We ran r²SCAN on oxygen vacancy (V_O) close to the interface between amorphous SiO₂ and amorphous InGaZnO₄ (a-InGaZnO₄ side, 3.3 Å from interface 1, local coordination 1 Ga + 1 In + 2 Zn) (remark: one site in one model; one charge is only metastable; the glass itself may hold the carrier; includes a wider rearrangement of the stack; not converged with the cell's size; a lower structure may be missing; the same calculation in HSE06 missed its lab check) and found that its trap energy ET − EV for the +2/0 transition, with respect to the a-InGaZnO₄ valence band is 1.96 eV.
When oxygen vacancy (V_O) close to the interface between amorphous HfO₂ and amorphous InGaZnO₄ (2.4 Å into the a-InGaZnO₄ from interface 1) is calculated with HISS (remark: one site in one model; a metastable level in HSE06; the glass itself may hold the carrier; includes a wider rearrangement of the stack; the same calculation in HSE06 missed its lab check), the trap energy ET − EV for the +1/0 transition, with respect to the a-InGaZnO₄ valence band is 2.94 eV.
We ran r²SCAN on V_O with added H near the a-Al₂O₃/a-InGaZnO₄ interface (2.0 Å into the a-Al₂O₃ from interface 1) (remark: one site in one model; one charge is only metastable; the passivant doesn't stay bonded at the defect; includes a wider rearrangement of the stack; its depth differs with its charge; the same calculation in HSE06 missed its lab check) and found that its trap energy ET − EV for the +3/+2 transition, with respect to the a-InGaZnO₄ valence band is 3.84 eV and its trap energy ET − EV for the +3/+1 transition, with respect to the a-InGaZnO₄ valence band is 2.33 eV.